Computed values

| compound | symmetry | functional | result |
|---|---|---|---|
| KNaAu2S2 | Amm2 | vdW-DF | formation energy -0.8 eV per atom |
| Ta2WSi6 | C222 | r²SCAN+SOC | volume 14 Å³ per atom |
| Cd2SeTe | P3m1 | AFQMC | cohesive energy 2.430 eV/atom |
| MnPt2Ni2 | C2/m | OFR2 | density of states within about 0.4 eV of the Fermi level 1.136 states/eV per atom; spin polarisation near the Fermi level -22.39 %; largest spin moment on one atom 3.519 μB |